Calculated properties

Calculations on AgInTe2 (silver indium telluride) [P-4m2, #115] with MGGAC yield a calculated widest gap near the Fermi level of 0.906 eV and a calculated gap between filled and empty levels of 0.906 eV. In experiments on AgInTe2 (I-42d), the band gap is 1.0 eV (approximate).
With r2SCAN+rVV10, we obtain for Sc2HfNiCu2Al3 [Amm2] a volume of 16 Å³/atom.
Calculations on the (100) face of Sc5SbSe5 [C2/m, #12] (5.8 Å thick layer) with HSE06 hybrid DFT yield an electron affinity of 3.4 eV.
With r2SCAN meta-GGA, we obtain for Ba2Cu2TeSe2 [P-1, #2] a hole mass (harmonic mean over directions) of 0.522 m_e.
Calculations on TaW3SSe7 [Cm] with HSE06 hybrid DFT (remark: doubtful: the cell's symmetry or starting geometry may have kept it from a lower structure) yield a density of states within about 0.4 eV of the Fermi level of 0.189 states/eV per atom.
Calculations on an Ag-on-Au substitution (AgAu) (4-fold site) in BaAu3Ge [C2/m, #12] (1 of 18 replaced) with r2SCAN meta-GGA yield a substitution energy of 0.3 eV.
Calculations on the (100) surface of CoPdNi2 [I-4m2] (3.6 Å film) with rMS-RPBEl yield a work function of 4.7 eV.
Calculations on the (110) face of TaNbMoMn [P4mm, #99] (6.6 Å thick layer) with HISS (remark: doubtful: the cells may be in different spin or electronic states, so their differences needn't come from the stated change) yield a net magnetic moment of 0.6 μB/atom.
Calculations on PdSeO3 (palladium selenite) [C2/m, #12] with optB88-vdW yield a formation energy of -0.8 eV/atom.
With r2SCAN meta-GGA, we obtain for a neutral missing O atom (Va_O) (site 2 of 4) in MnVP2O8F2 [P-1, #2] (cell size N_atoms = 28) a calculated widest gap near the Fermi level of 0.681 eV and a calculated gap between filled and empty levels of 0.681 eV.
Calculations on BaO4 [C2/c, #15] with vdW-DF-cx (remark: doubtful: it includes the strain energy of another functional's geometry) yield a formation energy of -1.3 eV/atom.
With BEEF-vdW, we obtain for a neutral H interstitial in TaMoCo5Al [Amm2] (32-atom cell) (remark: doubtful: the cells may be in different spin or electronic states, so their differences needn't come from the stated change) a density of states within about 0.4 eV of the Fermi level of 0.854 states/eV per atom.
With r2SCAN+D3(BJ)-ATM, we obtain for a neutral N self-interstitial (N_i) in ZrTi2AgN [P4/mmm, #123] (cell size N_atoms = 30) a density of states within about 0.4 eV of the Fermi level of 0.632 states/eV per atom.
Calculations on Ti2Mo2Rh [I4/mmm, #139] with vdW-DF (remark: doubtful: it includes the strain energy of another functional's geometry) yield a formation energy of -0.5 eV/atom.
Calculations on CsTiSe2 [C2/c, #15] with PBE0 yield a shear modulus (Hill average) of 6.62 GPa, a Young's modulus (Hill average) of 17.04 GPa, a highest zone-centre vibration of the computed cell of 368.2 cm⁻¹, a largest spin moment on one atom of 0.882 μB, a Poisson's ratio (Hill average) of 0.287 and a longitudinal speed of sound in a polycrystal of 2.401 km/s.
Calculations on Li2MgCoF6 [R3, #146] with CAM-B3LYP yield a volume of 10 Å³/atom.